Calculated properties

monoclinic Sr2Fe4Cr2O11 (C2) | r2SCAN+U | net moment: 0.0 μB/atom
orthorhombic HfFeH3 (Cmcm) | r2SCAN meta-GGA | net moment: 0.0 μB/atom